Calculated properties

| crystal | space group | theory | lowest zone-center optical phonon frequency (negative if imaginary) [1/cm] |
|---|---|---|---|
| KLiO | Cmce | DFT-r2SCAN | 23.93 |
| GaAlB2As4 | Amm2 | DFT (LDA) | 73.55 |
| Ta2MoPd | P4/mmm | DFT-PBEsol | 104.0 |
| CdSiBr6 | R-3 | DFT-PBEsol | 47.57 |
| CsLi2RhCl6 | R-3 | MACE-MPA-0 (machine-learned potential) | 42.15 |
| Ga3AlN3Sb | R3m | DFT-PBEsol | 104.3 |
| FrOsF6 | R-3m | DFT-r2SCAN | -36.46 |
| Li2AlIrO4 | P2/m | DFT-r2SCAN | 130.9 |